Computed values

With PET-OMat-S (machine-learned potential), we obtain for MnNiSeS3 (No. 8) (remark: doubtful: it includes the strain energy of another functional's geometry) a formation energy from the elements of -0.36 eV per atom. Calculations on Ca4In3 (R-3) with r2SCAN+D3(BJ) (remark: doubtful: it includes the strain energy of another functional's geometry) yield a formation energy from the elements of -0.53 eV per atom. With r2SCAN meta-GGA, we obtain for Ga2B3P5 (No. 8) a formation energy from the elements of -0.32 eV per atom. With r2SCAN+D3(BJ)-ATM+SOC, we obtain for Sr3Pd2Al9 (Immm) a formation energy from the elements of -0.43 eV per atom. With r2SCAN meta-GGA, we obtain for TaAu5 (No. 38) a formation energy from the elements of 0.03 eV per atom. With r2SCAN+SOC, we obtain for Hf3WC4 (No. 12) (remark: doubtful: it includes the strain energy of another functional's geometry) a formation energy from the elements of -0.85 eV per atom. With optB86b-vdW, we obtain for CoNiSi (No. 62) (remark: doubtful: it includes the strain energy of another functional's geometry) a formation energy from the elements of -0.49 eV per atom. Calculations on Sc6Se5S (No. 12) with HSE06 hybrid DFT (remark: doubtful: it includes the strain energy of another functional's geometry) yield a formation energy from the elements of -1.84 eV per atom. Calculations on CuFeSb (No. 129) with DFT (PBEsol) yield a formation energy from the elements of 0.02 eV per atom. Calculations on CdHg4SSe4 (Imm2) with mBEEF (remark: doubtful: it includes the strain energy of another functional's geometry) yield a formation energy from the elements of -0.29 eV per atom. Calculations on Ca2Ir4InGe3 (P-4m2) with AM05+SOC (remark: doubtful: it includes the strain energy of another functional's geometry) yield a formation energy from the elements of -0.51 eV per atom. Calculations on Cd2Mg5ZnTe8 (Amm2) with SCAN (remark: doubtful: it includes the strain energy of another functional's geometry) yield a formation energy from the elements of -0.79 eV per atom. With DFT (PBEsol), we obtain for AsTe2 (No. 164) a formation energy from the elements of 0.04 eV per atom. Calculations on HgZn2Te3 (No. 156) with DFT-LDA (remark: doubtful: it includes the strain energy of another functional's geometry) yield a formation energy from the elements of -0.15 eV per atom. With r2SCAN meta-GGA, we obtain for HfTaNiSi2 (No. 12) a formation energy from the elements of -0.78 eV per atom. Calculations on AgSbO2 (P21/m) with DFT (PBEsol) yield a formation energy from the elements of -0.87 eV per atom.